DFT results

- I4/mmm Pt2Si(100) on P4/nmm NdSF(001): r2SCAN+rVV10 shortest distance across the interface 2.42 Å, dipole-induced potential shift at the interface 0.53 eV
- Ag2O3(010) [Fdd2] with a PaN(100) [Fm-3m] overlayer: r2SCAN+rVV10 shortest distance across the interface 1.97 Å, dipole-induced potential shift at the interface -3.67 eV
- BeSe(110) [F-43m] with a TiO(001) [C2/m] overlayer: r2SCAN+rVV10 shortest distance across the interface 1.59 Å, dipole-induced potential shift at the interface -1.09 eV
- WS2(0001) [P63/mmc] with a Pd7Se2(100) [P21/c] overlayer: r2SCAN+rVV10 shortest distance across the interface 2.33 Å, dipole-induced potential shift at the interface 0.35 eV
- R-3 Pd20Te7(01-12) on P4mm BaTiO3(100): r2SCAN+rVV10 shortest distance across the interface 2.14 Å, dipole-induced potential shift at the interface 0.20 eV
- Si2CN4(100) [Aea2] with a Ti(10-10) [P63/mmc] overlayer: r2SCAN+rVV10 shortest distance across the interface 2.05 Å, dipole-induced potential shift at the interface -0.74 eV
- SrCaSn(001) [Pnma] with a Bi4Se3(0001) [R-3m] overlayer: r2SCAN+rVV10 shortest distance across the interface 2.66 Å, dipole-induced potential shift at the interface 2.44 eV
- Cmmm BiTi8O7(010) on P63mc BeO(10-10): r2SCAN+rVV10 shortest distance across the interface 2.44 Å, dipole-induced potential shift at the interface 0.35 eV